Compound; Symmetry; Method; Result; expt.
rhombohedral In₃Mg₂Ru; R3̄m, no. 166; PBEsol; θ_D from elastic constants 286.1 K; -
trigonal B₇GaN₈; P3m1, no. 156; HSE12; calculated band gap E_g 6.67 eV; -
monoclinic Ag₃AsS₂Te₂; C2, no. 5; HISS; conduction-band effective mass 0.17 m_e; -
MgO; Cmc21; HSE06+BSE; refractive index at λ = 589 nm from the Bethe–Salpeter equation 1.776; MgO (periclase, Fm-3m): refractive index = 1.737 (single crystal, at 589 nm, synthetic)